With r2SCAN, we obtain for Sc4InN5 (I4/mmm, no. 139) a length of lattice vector a of 3.208 Å, a c of 22.79 Å, a ρ_calc of 5.163 g/cc, an average nearest-neighbor distance of 2.242 Å and a minimum nearest-neighbour distance of 2.218 Å.